clean Co(0001), reaction [C4H9S]* + MoO2Cl2 → Cl* + [C4H9S]MoO2Cl* at a full inhibitor layer of butanethiol (bound by BuSH → C4H9S* + ½ H2; 6.1 per nm²), less one molecule per cell,, 1.47 nm² cell, gas at 10 Pa / transition-state theory on r2SCAN+rVV10 (remark: not checked against measurements; a higher saddle may lie on the way; no saddle was found; the products lie above the transition state; with estimated vibrations) / log10 of the site-normalised forward rate (s⁻¹) at 400 °C, reverse step neglected: 4.2